the Lu + Ir system (two neutral atoms in free space) (head-on approach along the lowest potential curve found, at the stated c.m. energy) was studied in scalar-relativistic LDA (remark: not checked against measurements), where its turning-point distance for a collision energy of 300 eV equals 0.974 Å, its turning-point distance for a collision energy of 1000 eV equals 0.755 Å and its turning-point distance for a collision energy of 3000 eV equals 0.576 Å.
solid Ti(C9H15N2)(C5H4tBu)Cl2 (C9H15N2 has SMILES CC(C)c1cc(C(C)C)[n-]n1) (molecular solid, C2/c, 4 f.u. per primitive cell) was studied in rev-vdW-DF2, where its ρ equals 1.341 g/cm^3 and its lattice constant along the unique axis equals 10.487 Å.